Simulation summary

Te2SeO7 in Pmn21, Mn on Se's site by the study of a defect (r2SCAN+rVV10, along one configuration coordinate) => width of the defect's emission band at half its height, at 300 K 0.68 eV, defect's Huang-Rhys factor 44.7
Rb2Se2S (112) in No. 36 by r2SCAN+rVV10 => surface energy 0.29 J/m²
Hf2ZrIrN in Cmcm by r2SCAN meta-GGA => shear modulus 92 GPa, Young's modulus 237 GPa
wurtzite-derived CdGeN2 (100) by r2SCAN+rVV10 => semilocal electron affinity 4.53 eV, semilocal ionisation energy 5.99 eV
Sr3Ir2O9 in No. 167 by HSE06 hybrid DFT => computed band gap 2.24 eV
Ba2Pt in No. 166, element: Pt by r2SCAN, initial state alone => mean initial-state estimate of the Pt 4f7/2 binding energy 70.50 eV, range of the initial-state estimates of Pt 4f7/2 over the sites 0.00 eV
ScHf2Sn in No. 63 by r2SCAN meta-GGA => bulk modulus 102 GPa
nickeline (NiAs) in P63/mmc, (11-20) surface, no spin by DFT (PBEsol) => surface energy 1.04 J/m²
CsP5 in No. 26 by G0W0 with spin-orbit coupling => computed band gap 2.38 eV
ZnAl2O4 spinel in No. 227 by HSE06 with spin-orbit coupling => computed band gap 5.98 eV
D03 Ta3W by DFT (PBEsol) => density 17.70 g/cm³, energy above competing phases 17 meV/atom, states at Fermi level 0.99 per eV per atom
Bi2Al4O9 in Pbam, Co on Bi's site by r2SCAN, against HSE06's band edges => defect's donor level, below the conduction-band bottom 3.46 eV, defect's acceptor level, above the valence-band top 1.80 eV, defect's deepest level, from the nearer band edge 1.80 eV
HgMoO4 in No. 15 by DD-RSH-CAM with spin-orbit coupling => computed excess of the least direct gap over the band gap by DD-RSH-CAM 0.28 eV
Li2Nb4O11 in No. 15 by r2SCAN meta-GGA => computed band gap 3.14 eV
Cs2MgBr4 in No. 62 by r2SCAN+rVV10 => density 3.79 g/cm³, energy above competing phases 25 meV/atom, cohesive energy 3.25 eV/atom
AgHg2InTe4 in I-42m by r2SCAN+rVV10 => magnetic moment 0.00 μB per atom